Computed values

formula, case, theory, remark, enthalpy at 298 K relative to the separated reactants [kJ/mol]
reactant complex of the gas-phase protolysis Ir(cod)Cp + HCOOH → Ir(HCOO)(cod) + CpH, "singlet; cod: 1,5-cyclooctadiene", PW6B95-D3(BJ)//ωB97X-D3(BJ), not checked against measurements, -34.4
the product complex of the gas-phase ligand exchange RuHF4 + AlH3 → RuH2F3 + AlH2F, quartet, PW6B95-D3(BJ)//ωB97X-D3(BJ) (ωB97X-V for some structures), not checked against measurements, -207.5
the reactant complex of the gas-phase reaction WCl5 + SiH3OH → W(OSiH3)Cl4 + HCl, "doublet; second reactant: a molecular model of a lone silanol, in its smallest model; surface modeled: silica", ωB97M-V//ωB97X-D3(BJ), not checked against measurements; strong spin-orbit coupling is left out, -70.8
intermediate of the gas-phase protolysis Ti(N(CH3)2)3Cp + HCOOH → Ti(N(CH3)2)2(HCOO)Cp + HN(CH3)2, "on the singlet surface, old Ti-N bond retained and new H-N bond formed, other reacting bonds absent", r2SCAN-D4//ωB97X-D3(BJ), not checked against measurements, -58.7
product complex of the gas-phase abstraction Cu(acac)2 + O → Cu(CH3C(O)CHC(CH2)O)(acac) + OH, quartet; acac: acetylacetonate, PW6B95-D3(BJ)//ωB97X-D3(BJ), not checked against measurements, -71.5
reactant complex of the gas-phase ligand exchange W((CH3)3CN)2(N(CH3)2)2 + SiH2Cl2 → W((CH3)3CN)2(N(CH3)2)Cl + SiH2ClN(CH3)2, singlet spin state, r2SCAN-D4//ωB97X-D3(BJ), not checked against measurements, -17.1
intermediate in the gas-phase ligand-exchange reaction IrH₃F₃ + SiH₄ → IrH₄F₂ + SiH₃F, "quartet, reactive bonds: old Ir-F and new Si-F only", PW6B95-D3(BJ)//ωB97X-D3(BJ), "not checked against measurements; a species has a lower, rearranged form; strong spin-orbit coupling is left out; a species is a high-lying quartet, not what would really form", -65.2
product complex (PC) for the ligand exchange NbCl₅(g) + In(CH₃)₃(g) → Nb(CH₃)Cl₄(g) + In(CH₃)₂Cl(g), singlet spin state, ωB97M-V//ωB97X-D3(BJ), not checked against measurements, -124.1
reactant complex of the gas-phase oxidative addition WCp2 + SiH2Cl2 → W(SiH2Cl)Cp2Cl, multiplicity = 3, PBE0-D3(BJ)//ωB97X-D3(BJ), not checked against measurements; strong spin-orbit coupling is left out, -48.8
pre-reaction complex for the gas-phase abstraction reaction Pt(CH₃)₂(CO)₂ + OH → Pt(CH₂)(CH₃)(CO)₂ + H₂O, S = 1/2, r2SCAN-D4//ωB97X-D3(BJ), not checked against measurements, -62.9
the reactant complex of the gas-phase protolysis Al(CH3)2Cl + (CH3)3CNH2 → Al((CH3)3CNH)(CH3)Cl + CH4, singlet, PBE0-D3(BJ)//ωB97X-D3(BJ), not checked against measurements, -130.1
the product complex of the gas-phase abstraction Ru(acac)2(CO)2 + OH → Ru(CH3C(O)CHC(CH2)O)(acac)(CO)2 + H2O, doublet; acac: acetylacetonate, PBE0-D3(BJ)//ωB97X-D3(BJ), not checked against measurements, -128.5
product complex of the gas-phase protolysis Sc(MeCp)3 + CH3OH → Sc(CH3O)(MeCp)2 + MeCpH, singlet; MeCpH: 1-methylcyclopentadiene, r2SCAN-D4//ωB97X-D3(BJ), not checked against measurements, -98.6
reactant complex for gas-phase abstraction from Ti(CH₃)Cl₃ by atomic chlorine to give Ti(CH₂)Cl₃ and HCl, S = 1/2, PBE0-D3(BJ)//ωB97X-D3(BJ), not checked against measurements, -51.6
product complex of the gas-phase ligand exchange Rh(Me-amd)(CO)2 + GeH4 → RhH(CO)2 + GeH3N(C(CH3)(NCH3))(CH3), "singlet; Me-amd: N,N'-dimethylacetamidinate", PBE0-D3(BJ)//ωB97X-D3(BJ), not checked against measurements, -5.4
the reactant complex of the gas-phase ligand exchange Hf(N(CH3)2)4 + Zn(C2H5)2 → Hf(N(CH3)2)3(C2H5) + Zn(N(CH3)2)(C2H5), singlet, PBE0-D3(BJ)//ωB97X-D3(BJ), not checked against measurements, -37.2
reactant complex for gas-phase oxidative addition of HI to IrCl₃ to give IrHCl₃I, multiplicity = 3, PBE0-D3(BJ)//ωB97X-D3(BJ), not checked against measurements; strong spin-orbit coupling is left out, -77.8
reactant complex for gas-phase oxidative addition of H₂O to Mo(C₆H₆)(CO)₂ to give MoH(C₆H₆)(OH)(CO)₂, singlet spin state, PW6B95-D3(BJ)//ωB97X-D3(BJ), not checked against measurements, -71.4
reactant complex of the gas-phase ligand exchange YCp3 + AlCl3 → YCp2Cl + AlCpCl2, singlet spin state, PBE0-D3(BJ)//ωB97X-D3(BJ), not checked against measurements, -95.2
pre-reactive complex for the protonolysis reaction Pt(OH)F₅ + H₂O → Pt(OH)₂F₄ + HF in the gas phase, multiplicity = 3, ωB97M-V//ωB97X-D3(BJ), not checked against measurements; strong spin-orbit coupling is left out, -64.4
pre-reactive complex for the protonolysis reaction RuF₅ + HCl → RuClF₄ + HF in the gas phase, quartet PES, r2SCAN-D4//ωB97X-D3(BJ), not checked against measurements, -77.8
intermediate in the gas-phase ligand-exchange reaction HfF₄ + Al(N(CH₃)₂)3 → Hf(N(CH₃)₂)F₃ + Al(N(CH₃)₂)2F, "singlet state, after bond formation but before bond cleavage", ωB97M-V//ωB97X-D3(BJ), not checked against measurements, -221.0
pre-reactive complex for the protonolysis reaction MoOCl₃ + N₂H₄ → MoO(NH₂NH)Cl₂ + HCl in the gas phase, S = 1/2, PW6B95-D3(BJ)//ωB97X-D3(BJ), not checked against measurements, -131.0
reactant complex of the gas-phase ligand exchange Hf(N(CH3)2)4 + Al(CH3)3 → Hf(N(CH3)2)3(CH3) + Al(N(CH3)2)(CH3)2, singlet spin state, ωB97M-V//ωB97X-D3(BJ), not checked against measurements, -123.7
intermediate of the gas-phase ligand exchange Rh(EtCp)(chd) + AlH3 → RhH(chd) + AlH2(EtCp), "singlet, with both the old and the new bonds; chd: 1,3-cyclohexadiene", PW6B95-D3(BJ)//ωB97X-D3(BJ), not checked against measurements, -75.1
the reactant complex of the gas-phase abstraction Al(C2H5)3 + O → Al(CH3CH)(C2H5)2 + OH, triplet, PBE0-D3(BJ)//ωB97X-D3(BJ), not checked against measurements, -203.9
the reactant complex of the gas-phase oxidative addition Ir(Me-amd)(CO) + HI → IrH(Me-amd)I(CO), "singlet; Me-amd: N,N'-dimethylacetamidinate", PW6B95-D3(BJ)//ωB97X-D3(BJ), not checked against measurements, -110.1
intermediate of the gas-phase protolysis Ru(CH3)Cp(CO)2 + CH3CH2OH → Ru(CH3CH2O)Cp(CO)2 + CH4, "singlet, in which the incoming O or N is bound to a CO's carbon, off the path", PW6B95-D3(BJ)//ωB97X-D3(BJ), not checked against measurements, 46.2
reactant complex of the gas-phase reaction MoO2(acac)2 + SiH(NH2)3 → MoH(O)(OSi(NH2)3)(acac)2, singlet; second reactant: a molecular model of a hydride on nitride; surface modeled: silicon nitride; acac: acetylacetonate, ωB97M-V//ωB97X-D3(BJ), not checked against measurements, -29.6
reactant complex of the gas-phase abstraction Co(Me-amd)2 + CH3 → Co(CH3NC(CH3)NCH2)(Me-amd) + CH4, "triplet; Me-amd: N,N'-dimethylacetamidinate", r2SCAN-D4//ωB97X-D3(BJ), not checked against measurements, -111.8
reactant complex of the gas-phase protolysis Co(Me-amd)2 + N2H4 → Co(Me-amd)(NH2NH) + HMe-amd, "quartet; HMe-amd: N,N'-dimethylacetamidine, Me-amd: N,N'-dimethylacetamidinate", ωB97M-V//ωB97X-D3(BJ), not checked against measurements, -51.9
reactant complex of the gas-phase abstraction Ir(MeCp)(chd) + F → Ir(cyclo[C(CH2)CHCHCHCH])(chd) + HF, "doublet; chd: 1,3-cyclohexadiene", PW6B95-D3(BJ)//ωB97X-D3(BJ), not checked against measurements, -190.6